DFT results

At the DFT-r2SCAN level, monoclinic RhPt5 (C2/m, no. 12) shows a magnetization of 0.39 T and a spin polarization at the Fermi level of -11 %.
According to r2SCAN+U, triclinic Mn3Cr3Ti2O16 (P1, no. 1) has a magnetization of 0.69 T.
At the DFT-r2SCAN level, trigonal MgPtAsO6 (P-31c, no. 163) shows a magnetization of 0.12 T and a spin polarization at the Fermi level of -95 %.
According to r2SCAN+U+rVV10, RbCuVCl6 (C2) has a magnetization of 0.048 T.
According to DFT-r2SCAN, Pd3AgAu (C2/m) has a magnetization of 0.033 T and a spin polarization at the Fermi level of -27 %.
According to DFT-r2SCAN, monoclinic Sr2CaSbO6 (C2/m, no. 12) has a magnetization of 0.081 T and a spin polarization at the Fermi level of -100 %.
According to DFT-r2SCAN, tetragonal Cs2RbNpF8 (I-4m2, no. 119) has a magnetization of 0.092 T.
At the DFT-r2SCAN level, orthorhombic CaScPu2O8 (Pmmn, no. 59) shows a magnetization of 0.35 T.
At the DFT-r2SCAN level, rhombohedral Tl2BiW3O12 (R-3m, no. 166) shows a magnetization of 0.032 T and a spin polarization at the Fermi level of -33 %.
According to DFT-r2SCAN, orthorhombic Ti2PdZn3 (Cmmm, no. 65) has a magnetization of 0.17 T and a spin polarization at the Fermi level of 1 %.
According to r2SCAN+U+rVV10, triclinic CoTa2F12 (P-1, no. 2) has a magnetization of 0.18 T.
At the r2SCAN+U level, monoclinic Mn2O3F (C2, no. 5) shows a magnetization of 1.36 T and a spin polarization at the Fermi level of 100 %.